DFT results

With HSE06 (relaxed in HSE06) + transition-state theory with r2SCAN prefactors, we obtain for a-In-Sn-O (In:Sn = 5:1) containing an H_i defect (mean over samples) (remark: a learned potential made the glass; the activation energy is too high, to judge by measurements on In-Ga-Zn oxides) a log10 of the defect's diffusivity in cm²/s (charge +1, at 100 °C) of -19.2, a log10 of the defect's diffusivity in cm²/s (charge +1, at 200 °C) of -15.5, a log10 of the defect's diffusivity in cm²/s (charge +1, at 300 °C) of -13.0 and a log10 of the defect's diffusivity in cm²/s (charge +1, at 400 °C) of -11.4.

With HSE06 (relaxed in HSE06) + transition-state theory with r2SCAN prefactors, we obtain for V_O in a-In-Ga-O (In:Ga = 1:5) (structure 6, 180 atoms per cell) (remark: a learned potential made the glass; not checked against measurements; corrected for the glass's own relaxation) a log10 of the defect's diffusivity in cm²/s (charge +2, at 100 °C) of -26.7, a log10 of the defect's diffusivity in cm²/s (charge +2, at 200 °C) of -21.2 and a log10 of the defect's diffusivity in cm²/s (charge +2, at 300 °C) of -17.6.

Calculations on H interstitial in 5:1:6 (In:Ga:Zn) amorphous In-Ga-Zn oxide (mean over samples) with r2SCAN + transition-state theory (remark: a learned potential made the glass; the activation energy is too high, to judge by measurements) yield a log10 of the defect's diffusivity in cm²/s (at 100 °C, Fermi level at the conduction band minimum, with trapping at charge -1) of -15.5.

Calculations on a-In-Zn-O (In:Zn = 2:1) containing an H_i defect (mean over samples) with HSE06 (relaxed in HSE06) + transition-state theory with r2SCAN prefactors (remark: a learned potential made the glass; the activation energy is too high, to judge by measurements) yield a log10 of the defect's diffusivity in cm²/s (charge +1, at 100 °C) of -18.2, a log10 of the defect's diffusivity in cm²/s (charge +1, at 200 °C) of -14.7 and a log10 of the defect's diffusivity in cm²/s (charge +1, at 300 °C) of -12.3.

With HSE06 (relaxed in HSE06) + transition-state theory with r2SCAN prefactors, we obtain for a-Ga-Zn-O (Ga:Zn = 1:1) containing an H_i defect (structure 5, 162 atoms per cell) (remark: a learned potential made the glass; the activation energy is too high, to judge by measurements) a log10 of the defect's diffusivity in cm²/s (at 100 °C, Fermi level at the conduction band minimum, with trapping at charge -1) of -15.0 and a log10 of the defect's diffusivity in cm²/s (at 200 °C, Fermi level at the conduction band minimum, with trapping at charge -1) of -12.2.

With HSE06 + transition-state theory with r2SCAN prefactors, we obtain for H interstitial in 2:1:2 (In:Ga:Zn) amorphous In-Ga-Zn oxide (mean over samples) (remark: a learned potential made the glass; the activation energy is too high, to judge by measurements) a log10 of the defect's diffusivity in cm²/s (at 100 °C, Fermi level at the conduction band minimum, with trapping at charge -1) of -18.0.

With HSE06 + transition-state theory with r2SCAN prefactors, we obtain for H interstitial in 3:1:2 (In:Si:Zn) amorphous In-Si-Zn oxide (structure 3, 145 atoms per cell) (remark: a learned potential made the glass; the activation energy is too high, to judge by measurements on In-Ga-Zn oxides) a log10 of the defect's diffusivity in cm²/s (charge +1, at 100 °C) of -17.1, a log10 of the defect's diffusivity in cm²/s (charge +1, at 200 °C) of -13.9, a log10 of the defect's diffusivity in cm²/s (charge +1, at 300 °C) of -11.8 and a log10 of the defect's diffusivity in cm²/s (charge +1, at 400 °C) of -10.3.

Calculations on V_O in a-In-Zn-O (In:Zn = 1:1) (structure 4, 162 atoms per cell) with HSE06 (relaxed in HSE06) + transition-state theory with r2SCAN prefactors (remark: a learned potential made the glass; not checked against measurements) yield a log10 of the defect's diffusivity in cm²/s (at 200 °C, Fermi level at the conduction band minimum, with trapping at charge 0) of -16.3 and a log10 of the defect's diffusivity in cm²/s (at 300 °C, Fermi level at the conduction band minimum, with trapping at charge 0) of -13.8.